Simulation summary

- AlRu (Pm3̄m), He at a vacancy trap on the Al sublattice, He next to 7 Al and 7 Ru, one Ru atom moved from its own site to a site of Al: r2SCAN shortest He-Al distance 2.52 Å, shortest He-Ru distance 2.53 Å, distance of He from the nearest ideal Ru site (a vacated one) 0.13 Å